| Crystal | Case | Method | Remark | Result |
|---|---|---|---|---|
| SiO2 on pseudomorphic Si0.75Ge0.25(001) with the in-plane lattice constant of Si | Si dangling bond (backed by two Si and one Ge, a centre of the Pb family) near the interface, 0.9 Å into the Si0.75Ge0.25 from interface 1, total charge 0, reaction: Si-H + HCl → Si-Cl + H2 | r2SCAN + transition-state theory with a kT/h prefactor | one path at one site in one model; not checked against measurements | log10 of the ZPE-corrected forward rate constant in s⁻¹ at 125 °C 2.8; log10 of the ZPE-corrected forward rate constant in s⁻¹ at 400 °C 7.2; log10 k_−1 (k_−1 in s⁻¹, reverse step, ZPE-corrected) at 125 °C -8.6; log10 k_−1 (k_−1 in s⁻¹, reverse step, ZPE-corrected) at 400 °C 0.4 |
| a regular Si-Si bond near the interface of SiO2 on Si(001) | 0.2 Å into the amorphous SiO2 from interface 2, total charge 0, reaction: Si-Si + HCl → Si-Cl + H-Si | r2SCAN + transition-state theory with a kT/h prefactor | one path at one site in one model; an end point may not be fully relaxed; more than one step, with one saddle converged; not checked against measurements | log10 of the ZPE-corrected forward rate constant in s⁻¹ at 125 °C -19.3; log10 of the ZPE-corrected forward rate constant in s⁻¹ at 400 °C -5.9 |
| C dangling bond (three Si back bonds) near the interface of SiO2 with the polar faces of 4H-SiC | 0.8 Å into the 4H-SiC from interface 2, the C face, (000-1), of 4H-SiC against SiO2, total charge 0, reaction: C-H + H′2 → C-H′ + HH′ | r2SCAN+rVV10 + transition-state theory with a kT/h prefactor | one path at one site in one model; the same calculation in HSE06 missed its lab check | log10 of the ZPE-corrected forward rate constant in s⁻¹ at 125 °C -31.8; log10 of the ZPE-corrected forward rate constant in s⁻¹ at 400 °C -13.3; log10 k_−1 (k_−1 in s⁻¹, reverse step, ZPE-corrected) at 125 °C -31.8; log10 k_−1 (k_−1 in s⁻¹, reverse step, ZPE-corrected) at 400 °C -13.3 |
| an O vacancy near the interface of amorphous SiO2 on amorphous InGaZnO4 (model 2) | 5.4 Å into the amorphous SiO2 from interface 1, total charge 0, reaction: Si-Si + HCl → Si-Cl + H-Si | r2SCAN+rVV10 + transition-state theory with a kT/h prefactor | one path at one site in one model; may include a change elsewhere in the stack; not checked against measurements | log10 of the ZPE-corrected forward rate constant in s⁻¹ at 125 °C -7.6; log10 of the ZPE-corrected forward rate constant in s⁻¹ at 400 °C 1.0; log10 k_−1 (k_−1 in s⁻¹, reverse step, ZPE-corrected) at 125 °C -2.9; log10 k_−1 (k_−1 in s⁻¹, reverse step, ZPE-corrected) at 400 °C 3.8 |